Computed values

At the rev-vdW-DF2 level, the HfCl4/IrO2(110) adsorption system with a bare substrate (intact molecule, surface coverage 0.83 nm^-2) (remark: the same calculation in r2SCAN+rVV10 missed its lab check; partly dissociated, with a bond stretched by over 18%; the thin slab distorts; at best metastable, as a reacted form is lower in r2SCAN+rVV10) shows an E_slab+ads − E_slab − E_ads,free of -3.87 eV.